{"formula": "Pb2ZrTiO6", "sg": "Pmm2", "xc": "DFT-r2SCAN", "remark": "doubtful: the cell's symmetry or starting geometry may have kept it from a lower structure", "electron effective mass [m0]": 1.13}
{"formula": "Pb2TiSnO6", "sg": "P4mm", "case": "uniaxial [001] strain of -3.6%", "xc": "DFT (LDA)", "electron effective mass [m0]": 0.47}
{"formula": "Sc2PbTe4", "sg": "Pnma", "xc": "DFT-PBE", "electron effective mass [m0]": 0.52}
{"formula": "B3P2As", "sg": "Imm2", "xc": "DFT-PBEsol", "remark": "doubtful", "electron effective mass [m0]": 0.31}
{"formula": "GaAlP2", "sg": "P-4m2", "case": "ε_biax = -2.4% in the (100) plane", "xc": "r²SCAN+D3(BJ)", "electron effective mass [m0]": 0.37}
{"formula": "Lu2TaNbO8", "sg": "P2", "xc": "DFT-PBE", "electron effective mass [m0]": 3.90}
{"formula": "berlinite (aluminium phosphate)", "xc": "DFT (LDA)", "electron effective mass [m0]": 0.51}
{"formula": "In3Al3PAs5", "sg": "Cm", "xc": "DFT (LDA)", "electron effective mass [m0]": 0.05}
{"formula": "NaLaHf2O6", "sg": "P4/mmm", "xc": "DFT-PBEsol", "remark": "doubtful", "electron effective mass [m0]": 0.58}
{"formula": "Mg3Zn5O8", "sg": "P3m1", "xc": "PW91", "electron effective mass [m0]": 0.24}
{"formula": "In2Ga3N5", "sg": "C2", "xc": "DFT-r2SCAN", "electron effective mass [m0]": 0.11}
{"formula": "Mg2Zn3O5", "sg": "R-3m", "case": "at 3 GPa", "xc": "DFT-PBE", "electron effective mass [m0]": 0.26}